At the PBEsol level, Si substituting for Al at the coincidence interface of Al-terminated θ-CuAl2(001) with O-terminated α-quartz SiO2(0001) (1.08 nm² of interface per solute atom, surface cell ratio 3:5, relative rotation 15°, residual SiO2 strain 3.5% / -0.4%) (remark: not checked against measurements; an idealized interface, with no sites tried inside the SiO2; the partner has distorted) shows a minimum segregation energy over all sites, relative to a substitutional site in bulk CuAl2 (negative if bound) of -0.21 eV. At the r2SCAN level, Mg substituting on the Cu site at the (211) twin interface in the θ phase CuAl2 (one impurity atom per 0.74 nm²) (remark: not checked against measurements; a lower, rearranged form isn't counted) shows a minimum segregation energy over all sites, relative to a substitutional site in bulk CuAl2 (negative if bound) of -0.71 eV. According to RPBE, Al substituting for Cu at the coincidence interface of Al-terminated θ-CuAl2(001) with TiN(001) (TiN strained 0.3% and 0.3% to fit a 1:4 surface-cell match at 0°, antisite density one per 0.72 nm²) (remark: not checked against measurements; an idealized interface, with no sites tried inside the TiN) has a minimum segregation energy over all sites, relative to a substitutional site in bulk CuAl2 (negative if bound) of 0.29 eV. According to r2SCAN, Al substituting for Cu at the metastable form of the coincidence interface of Al-terminated θ-CuAl2(001) with Ta-terminated WC-type TaN(0001) (Cu-site antisite (3.6 Å from the interface plane, one per 1.08 nm²), 3:15 commensurate cells, misorientation 15°, TaN strains 0.1% and -3.7%) (remark: not checked against measurements; an idealized interface, with no sites tried inside the TaN; the clean interface may be only metastable; the antisite atom relaxes over 1 Å off that site) has a solute binding energy relative to a substitutional site in bulk CuAl2, negative if bound of 0.04 eV.